Task: estimate the DD-r²SCANH with spin-orbit coupling result for Ba2NBr (space group No. 166).
Answer: calculated band gap 2.4 eV

Task: estimate the phonons alone in r²SCAN, at 300 K result for Sn2Pd2Mg (space group No. 164).
Answer: mean free path of electrons at 300 K in r2SCAN 21.9 nm